RPBE predicts that aluminum at a Σ7 (321)[-111] symmetrical tilt grain boundary in body-centered cubic molybdenum (solute coverage of 1.08 nm⁻²) (remark: the same calculation in r2SCAN missed its lab check) has a segregation energy at the most stable site, relative to the most stable site in bulk Mo (negative = bound) of -0.34 eV.